## SrCu3Ru4O12 (space group Im-3)
r²SCAN, from the optical spectrum results
ω_p,intra: 2.28 eV

## Pd7Te (space group Fm-3m)
r²SCAN, from the optical spectrum results
ω_p,intra: 2.73 eV